- Ta-terminated rock-salt TaN(111) / C54 TiSi2(001) junction, layers listed bottom to top, 7:3 surface-cell match, strain up to 0.3%, close-packed rows of each crystal rotated 18° from those of the previous one, a < b < c setting: RPBE (remark: the same calculation in r2SCAN missed its lab check; an idealized interface) adhesion energy of TiSi2 on TaN 3.81 J/m^2
- the bcc Mo(110) / 9 atomic planes of O-terminated monoclinic MoO2(010) / bcc Mo(110) junction, listed from the bottom up, matched at 12:3:12 surface cells, strained by up to 2.8%, each crystal's close-packed rows turned from the last one's by 12° then 12°: RPBE (remark: the same calculation in r2SCAN missed its lab check; an idealized interface; a layer is distorted or partly rebuilt; a lower structure may exist) adhesion energy between the MoO2 and the upper Mo 1.65 J/m^2
- fcc-Cu(111)/bcc-Ta(110) (4 ML)/fcc-Cu(111) junction, bottom/middle/top, surface cell ratio 14:10:14, ε_max = 2.1%, in-plane rotation of close-packed rows between adjacent crystals 9° (lower interface), 9° (upper interface), twin-related leads: RPBE (remark: the same calculation in r2SCAN missed its lab check; an idealized interface) work of adhesion W_ad at the Ta/upper Cu interface 2.76 J/m^2
- the bcc Mo(110) / D019 Al3Y(0001) junction, listed from the bottom up, matched at 20:4 surface cells, strained by up to 2.4%, each crystal's close-packed rows turned from the last one's by 24°: r2SCAN meta-GGA (remark: this method missed its lab check; an idealized interface) work of adhesion between lower molybdenum and upper Al3Y 3.27 J/m^2
- hcp Ru(0001) / C11b Re2Al(103) junction, stack given from the bottom up, 18/6 in-plane cell matching, maximum strain 2.8%, parallel close-packed rows: RPBE (remark: the same calculation in r2SCAN missed its lab check; an idealized interface; a lower structure may exist) work of adhesion between lower ruthenium and upper Re2Al 4.41 J/m^2
- coincidence interface of Ru(0001) with two sheets of graphene, supercell with 13:16 surface unit cells, rotation angle 13.9°, in-plane strains in graphene of -1% and -1%: RPBE+D4 (remark: the same calculation in r2SCAN missed its lab check; an idealized interface; a lower structure may exist; its dispersion energy is unsure) W_adh 0.88 J/m^2
- bcc Mo/fcc Rh heterointerface with Mo(110) ∥ Rh(111) as the contact planes, bottom layer named first, 5:6 surface-cell coincidence, residual strain ≤ 2.2%, close-packed rows at 19° to those of the preceding crystal: GGA-PBEsol (remark: the same calculation in r2SCAN missed its lab check; an idealized interface) work of adhesion of Rh on Mo 5.08 J/m^2
- Ru(hcp)/Mo(bcc) interface in the (0001)/(110) orientation, lowest in energy among 3 small supercells, in bottom-up order, commensurate at 15:14 surface cells, at most 1.4% strain, 11° relative rotation of close-packed rows, roughly 25% of atoms randomly interchanged between the two interfacial monolayers: GGA-PBEsol (remark: the same calculation in r2SCAN missed its lab check; the mixing is imposed, and needn't be stable) work of adhesion W_ad of the Ru (lower)/Mo (upper) interface, including the energy of unmixing 5.21 J/m^2
- the C54 TiSi2(001) / 4 atomic planes of Mo2N (fcc metal with ordered N in half of its octahedral holes)(001) / C54 TiSi2(001) junction, listed from the bottom up, matched at 7:8:7 surface cells, strained by up to 2%, each crystal's close-packed rows turned from the last one's by 14° then 14°, with a the shortest axis and c the longest: GGA-PBEsol (remark: the same calculation in r2SCAN missed its lab check; an idealized interface) work of adhesion at the upper Mo2N/TiSi2 interface 3.34 J/m^2
- C11b MoSi2(110) / Si-terminated fluorite NiSi2(111) junction, stack given from the bottom up, 3/4 in-plane cell matching, maximum strain 1.5%, parallel close-packed rows: RPBE (remark: the same calculation in r2SCAN missed its lab check; an idealized interface; a lower structure may exist) adhesion energy of NiSi2 on MoSi2 1.76 J/m^2
- fcc Ir(111) / Rh2Si-terminated MnP-type RhSi(101) junction, stack given from the bottom up, 12/3 in-plane cell matching, maximum strain 1.8%, parallel close-packed rows: GGA-PBEsol (remark: the same calculation in r2SCAN missed its lab check; an idealized interface) work of adhesion between lower iridium and upper RhSi 3.91 J/m^2
- Cu(111)/Al(111) interface between fcc Cu and fcc Al, bottom layer named first, 9:7 surface-cell coincidence, residual strain ≤ 0.7%, close-packed rows at 19° to those of the preceding crystal: GGA-PBEsol (remark: the same calculation in r2SCAN missed its lab check; an idealized interface) work of adhesion of Al on Cu 2.68 J/m^2